Simulation summary

Heusler Au2MnAl; DFT-r2SCAN; formation enthalpy -0.4 eV atom⁻¹
Ra2PdAu (Fm-3m, #225); DFT-r2SCAN; volumetric mass density 9.52 g/cc; formation energy with respect to competing phases 65 meV atom⁻¹; cohesive energy per atom 3.15 eV atom⁻¹; total density of states (TDOS) at E_F 0.47 per eV per atom
NaHf4Ru3Au2 (P4/mmm); DFT-r2SCAN; volumetric mass density 13.05 g/cc; formation energy with respect to competing phases 53 meV atom⁻¹; cohesive energy per atom 5.89 eV atom⁻¹; total density of states (TDOS) at E_F 0.36 per eV per atom
Na2PbZnO4 (I-4, #82); r2SCAN+rVV10; formation enthalpy -1.4 eV atom⁻¹
palladium Σ5(310) tilt boundary with silicon as a segregated impurity; our DFT code (PBE); grain-boundary energy γ_GB -0.089 J/m2; embrittlement potency -0.707 eV per solute; ΔE_seg of the most weakly bound solute -1.51 eV; GB expansion δz 0.725 Å
W2NiB2 (Immm, #71); DFT-r2SCAN; atomic volume 10 Å³/atom
(120) La3Mg3Ni2Au surface (Pnma, #62), no spin; DFT-r2SCAN; surface energy per unit area 0.9 J/m2
beta-NaFeO2-type LiGaSe2; DFT-r2SCAN; optical dielectric constant calculated with r2SCAN 5.30
(001) CuAlSiSe4 surface (I-4, #82); r2SCAN+rVV10; depth of the valence band maximum below the vacuum level in semilocal DFT 5.00 eV; EA (semi-local DFT) 3.33 eV
ZrGeTe (P4/nmm); DFT-r2SCAN; volumetric mass density 6.76 g/cc; formation energy with respect to competing phases -49 meV atom⁻¹; cohesive energy per atom 4.84 eV atom⁻¹; total density of states (TDOS) at E_F 0.22 per eV per atom [measured: density = 7.66 g/cm³ (tetragonal, X-ray density)]
Th3Sn2O8 (I4/mmm, #139); r2SCAN+rVV10; atomic volume 16 Å³/atom
NaZnZr2F11 (C2/m); DFT-r2SCAN; formation enthalpy -3.6 eV atom⁻¹
MgV2Rh2 (I4/mmm); DFT-PBEsol; magnetization M 0.0 μB per atom
UMg2Ru2 (I4/mmm, #139); DFT-r2SCAN; formation enthalpy -0.2 eV atom⁻¹
KTlF4 (P4/mmm, #123); DFT-r2SCAN; volumetric mass density 5.87 g/cc; formation energy with respect to competing phases 38 meV atom⁻¹; cohesive energy per atom 3.43 eV atom⁻¹ [measured: KTlF4 (P31): density = 5.65 g/cm³ (measured density)]
Hf5GaGe3 (P63/mcm, #193), compare: mixture; RPBE; volume V from the Hammer–Hansen–Nørskov functional (RPBE) 19.03 Å³/atom; energy of formation E_f at the RPBE level -0.579 eV atom⁻¹
CuI, doped with 10^15 cm⁻³ Zn, grown at 200 °C with anion share 0.85; HSE (33% exact exchange) defect energies in mass action; base-10 logarithm of the hole concentration per cm³ 20.24
SiO2: α-quartz with 2 N, 1 P and 1 H added, and 1 O and 1 Si removed, in charge state +1, structure 3bcab9; our DFT code (PBEsol); energy relative to the initial configuration -1.66 eV
(10-13) CdI surface (P-3m1, #164); r2SCAN+D4 (remark: perhaps lowered by a distortion); surface energy per unit area 0.2 J/m2
2% tensile-strained CN/Si2/Br at an electron sheet density of 25×10¹² cm⁻²; Quantum ESPRESSO (PBE, charged gate); gate bias voltage -1.27 V; t_CET 1.69 nm
(100) BaAl4 surface (I4/mmm, #139); r2SCAN+rVV10; surface energy per unit area 1.0 J/m2
Pb2(BF4)F3 (Cm, #8); HSE06+D3; magnetization M 0.0 μB per atom
(112) MnNi3Ga3Si2 surface (Cm, #8); learned potential, on a structure that it relaxed and DFT didn't; MLIP adsorption energy of C (MLIP-relaxed structure, no DFT relaxation) 2.76 eV; MLIP adsorption energy of O (MLIP-relaxed structure, no DFT relaxation) -0.39 eV; ΔΔE_ads(C − O) with both relaxation and energies from a machine-learning interatomic potential and no DFT relaxation 3.15 eV
NiRuGe2 (P21); DFT-r2SCAN; volumetric mass density 9.44 g/cc; formation energy with respect to competing phases 70 meV atom⁻¹; cohesive energy per atom 4.91 eV atom⁻¹; total density of states (TDOS) at E_F 0.13 per eV per atom